[PBEsol on r2SCAN+rVV10 geometries] rutile-structured TiO2 with Al-for-Ti and F-for-O substitutions (1 and 1, respectively, per 8-f.u. supercell), film orientation: (101), in-plane lattice: clamped to SnO2, space group: P1, configuration: lowest in energy found, axes: ideal rutile cell (remark: not checked against measurements; for one orientation of the dopants): site-averaged aa component of the Al Born effective charge tensor = 3.51 e, bb component of the Born effective charge tensor averaged over Al sites = 3.51 e, average Born effective charge of Al along the c axis = 3.92 e, site-averaged aa component of the Ti Born effective charge tensor = 5.17 e, bb component of the Born effective charge tensor averaged over Ti sites = 5.16 e, average Born effective charge of Ti along the c axis = 6.70 e
[PBEsol on r2SCAN+rVV10 geometries] rutile-structured TiO2 with Al-for-Ti and F-for-O substitutions (1 and 1, respectively, per 8-f.u. supercell), film orientation: (101), in-plane lattice: clamped to MoO2, space group: P1, configuration: lowest in energy found, axes: ideal rutile cell (remark: not checked against measurements; for one orientation of the dopants): site-averaged aa component of the Al Born effective charge tensor = 3.47 e, bb component of the Born effective charge tensor averaged over Al sites = 3.63 e, average Born effective charge of Al along the c axis = 3.85 e, site-averaged aa component of the Ti Born effective charge tensor = 4.97 e, bb component of the Born effective charge tensor averaged over Ti sites = 5.30 e, average Born effective charge of Ti along the c axis = 6.78 e
[PBEsol on r2SCAN+rVV10 geometries] rutile TiO2 with 4 Al for Ti and 4 Ta for Ti in 8 formula units, lowest arrangement found, stress-free, space group P-421m, the ideal rutile cell's axes a ≤ b (remark: not checked against measurements): site-averaged aa component of the Al Born effective charge tensor = 3.11 e, bb component of the Born effective charge tensor averaged over Al sites = 3.11 e, average Born effective charge of Al along the c axis = 3.96 e, site-averaged aa component of the Ta Born effective charge tensor = 6.79 e, bb component of the Born effective charge tensor averaged over Ta sites = 6.79 e, average Born effective charge of Ta along the c axis = 6.48 e
[PBEsol on r2SCAN+rVV10 geometries] rutile TiO2 with 2 Al for Ti and 1 O vacancy in 16 formula units, lowest arrangement found, (101) film clamped to the lattice of RuO2, space group P1, the ideal rutile cell's axes (remark: not checked against measurements; the rutile cell can't hold a distortion that may lower it; for one orientation of the dopants): site-averaged aa component of the Al Born effective charge tensor = 3.96 e, bb component of the Born effective charge tensor averaged over Al sites = 3.87 e, average Born effective charge of Al along the c axis = 3.46 e, site-averaged aa component of the Ti Born effective charge tensor = 5.67 e, bb component of the Born effective charge tensor averaged over Ti sites = 5.45 e, average Born effective charge of Ti along the c axis = 7.10 e
[PBEsol on r2SCAN+rVV10 geometries] 8-formula-unit perovskite BaTiO3 cell containing 2 Al in place of Ti and 1 vacant O site, lowest-energy configuration found, zero stress, space group P4mm, pseudocubic axes with a ≤ b ≤ c (remark: not checked against measurements): site-averaged aa component of the Al Born effective charge tensor = 4.19 e, bb component of the Born effective charge tensor averaged over Al sites = 4.19 e, average Born effective charge of Al along the c axis = 2.16 e, site-averaged aa component of the O Born effective charge tensor = -2.98 e, bb component of the Born effective charge tensor averaged over O sites = -2.98 e, average Born effective charge of O along the c axis = -2.66 e
[PBEsol on r2SCAN+rVV10 geometries] perovskite CaTiO3 with 6 Y for Ca and 6 Al for Ti in 8 formula units, one quasi-random cell, stress-free, space group Pm, pseudocubic axes a ≤ b ≤ c (remark: not checked against measurements): site-averaged aa component of the Al Born effective charge tensor = 2.93 e, bb component of the Born effective charge tensor averaged over Al sites = 3.21 e, average Born effective charge of Al along the c axis = 3.23 e, site-averaged aa component of the Ti Born effective charge tensor = 6.39 e, bb component of the Born effective charge tensor averaged over Ti sites = 5.22 e, average Born effective charge of Ti along the c axis = 4.85 e
[PBEsol on r2SCAN+rVV10 geometries] 8-formula-unit perovskite CaTiO3 cell containing 2 Al in place of Ti and 1 vacant O site, lowest-energy config. found, stress = 0, SG P1, pseudocubic a ≤ b ≤ c (remark: not checked against measurements): site-averaged aa component of the Al Born effective charge tensor = 3.98 e, bb component of the Born effective charge tensor averaged over Al sites = 4.02 e, average Born effective charge of Al along the c axis = 2.09 e, site-averaged aa component of the O Born effective charge tensor = -2.84 e, bb component of the Born effective charge tensor averaged over O sites = -2.85 e, average Born effective charge of O along the c axis = -2.87 e
[PBEsol on r2SCAN+rVV10 geometries] SrTiO3 (perovskite, 8 f.u. cell, 6 La in place of Sr, 6 Al in place of Ti), one quasi-random cell, stress-free, space group Ama2, pseudocubic axes a ≤ b ≤ c (remark: not checked against measurements): site-averaged aa component of the Al Born effective charge tensor = 2.95 e, bb component of the Born effective charge tensor averaged over Al sites = 3.22 e, average Born effective charge of Al along the c axis = 3.22 e, site-averaged aa component of the Ti Born effective charge tensor = 6.62 e, bb component of the Born effective charge tensor averaged over Ti sites = 5.30 e, average Born effective charge of Ti along the c axis = 5.30 e
[PBEsol on r2SCAN+rVV10 geometries] rutile TiO2 supercell (8 formula units) containing 1 interstitial H plus 1 Al substituting for Ti, most stable configuration found, (110)-oriented film coherently strained on IrO2, P1 symmetry, ideal rutile axes with a ≤ b (remark: not checked against measurements): site-averaged aa component of the Al Born effective charge tensor = 3.66 e, bb component of the Born effective charge tensor averaged over Al sites = 3.58 e, average Born effective charge of Al along the c axis = 3.82 e, site-averaged aa component of the Ti Born effective charge tensor = 5.82 e, bb component of the Born effective charge tensor averaged over Ti sites = 5.95 e, average Born effective charge of Ti along the c axis = 6.15 e
[PBEsol on r2SCAN+rVV10 geometries] Ruddlesden-Popper Sr3Ti2O7 with 1 Al for Ti and 1 Nb for Ti in 2 formula units, lowest arrangement found, stress-free, space group Amm2, the ideal Ruddlesden-Popper cell's axes a ≤ b (remark: not checked against measurements): site-averaged aa component of the Al Born effective charge tensor = 4.02 e, bb component of the Born effective charge tensor averaged over Al sites = 4.02 e, average Born effective charge of Al along the c axis = 3.53 e, site-averaged aa component of the Nb Born effective charge tensor = 6.26 e, bb component of the Born effective charge tensor averaged over Nb sites = 6.26 e, average Born effective charge of Nb along the c axis = 6.90 e
[PBEsol on r2SCAN+rVV10 geometries] rutile TiO2 with 2 Al for Ti and 1 O vacancy in 8 formula units, lowest arrangement found, (100) film at -1% biaxial strain, space group P1, the ideal rutile cell's axes (remark: not checked against measurements): site-averaged aa component of the Al Born effective charge tensor = 3.47 e, bb component of the Born effective charge tensor averaged over Al sites = 3.40 e, average Born effective charge of Al along the c axis = 3.50 e, site-averaged aa component of the Ti Born effective charge tensor = 5.27 e, bb component of the Born effective charge tensor averaged over Ti sites = 5.13 e, average Born effective charge of Ti along the c axis = 6.40 e
[PBEsol on r2SCAN+rVV10 geometries] rutile-type TiO2 with 2 substitutional Al on the Ti sublattice and 1 vacancy on the O sublattice per 8-formula-unit cell, film orientation: (101), in-plane lattice: clamped to IrO2, space group: P1, configuration: lowest in energy found, axes: ideal rutile cell (remark: not checked against measurements): site-averaged aa component of the Al Born effective charge tensor = 3.48 e, bb component of the Born effective charge tensor averaged over Al sites = 3.41 e, average Born effective charge of Al along the c axis = 3.51 e, site-averaged aa component of the Ti Born effective charge tensor = 5.29 e, bb component of the Born effective charge tensor averaged over Ti sites = 5.13 e, average Born effective charge of Ti along the c axis = 6.38 e
[PBEsol on r2SCAN+rVV10 geometries] rutile-type TiO2 with 2 substitutional Al on the Ti sublattice and 1 vacancy on the O sublattice per 16-formula-unit cell, coherent (110) epitaxy on IrO2, most stable of the configurations tested, Cm, axes in the ideal rutile setting with a ≤ b (remark: not checked against measurements; the rutile cell can't hold a distortion that may lower it; for one orientation of the dopants): site-averaged aa component of the Al Born effective charge tensor = 4.03 e, bb component of the Born effective charge tensor averaged over Al sites = 4.03 e, average Born effective charge of Al along the c axis = 3.55 e, site-averaged aa component of the Ti Born effective charge tensor = 5.56 e, bb component of the Born effective charge tensor averaged over Ti sites = 5.56 e, average Born effective charge of Ti along the c axis = 6.09 e
[PBEsol on r2SCAN+rVV10 geometries] rutile-type TiO2 with 2 substitutional Al on the Ti sublattice and 1 vacancy on the O sublattice per 8-formula-unit cell, film orientation: (101), in-plane lattice: clamped to SnO2, space group: P1, configuration: lowest in energy found, axes: ideal rutile cell (remark: not checked against measurements): site-averaged aa component of the Al Born effective charge tensor = 3.41 e, bb component of the Born effective charge tensor averaged over Al sites = 3.48 e, average Born effective charge of Al along the c axis = 3.60 e, site-averaged aa component of the Ti Born effective charge tensor = 4.60 e, bb component of the Born effective charge tensor averaged over Ti sites = 4.68 e, average Born effective charge of Ti along the c axis = 6.22 e